Formula	Symmetry	System	Theory	Remark	Electron effective mass m* [m_e]
AlB3N4	Imm2	at 1.5 GPa	r²SCAN	-	0.50
Mg4GeSiO8	No. 156	ε_[0001] = +0.8%, uniaxial	GLLB-SC	doubtful: the differences between the cells may be largely numerical noise or rounding	0.51
sodium orthoantimonate	No. 218	+1% equibiaxial strain in (111)	r²SCAN	-	0.43
Ge3HfO8	No. 71	-	GGA-PBE	-	0.25